Simulation summary

| Formula | Functional | Remark | log₁₀(k$_1$/s⁻¹), forward step, per site with θ = 1 for each adsorbed reactant, T = 200 °C | log₁₀(k$_1$/s⁻¹), forward step, per site with θ = 1 for each adsorbed reactant, T = 300 °C | log₁₀(k$_1$/s⁻¹), forward step, per site with θ = 1 for each adsorbed reactant, T = 400 °C | Base-10 logarithm of the per-site reverse rate constant in s⁻¹ at 300 °C and unit coverages |
|---|---|---|---|---|---|---|
| surface reaction Rh(CH$_2$CHCHCH$_2$)* + O* ⟶ Rh(CH$_2$CHCHCH)* + OH* on the Rh(100) slab | harmonic transition-state theory on r²SCAN+rVV10//rev-vdW-DF2 | the same calculation in rev-vdW-DF2 missed its lab check on barriers | -0.4 | 1.9 | 3.4 | 0.7 |